{"formula": "spinel Y2CaS4", "xc": "HSE06@PBE", "computed Eg^dir [eV]": 3.636}
{"formula": "InSe (indium selenide)", "case": "atomically thin sheet, +4% uniaxial strain along the shortest lattice vector, other dimensions fixed", "xc": "hybrid DFT (HSE06)", "computed Eg^dir [eV]": 2.584}